compound & symmetry & functional & remark & refractive index & birefringence \\
\hline
Ruddlesden-Popper strontium orthotitanate & I4/mmm, no. 139 & LDA & of the electrons alone, at long wavelengths & 2.24 & 0.0658 \\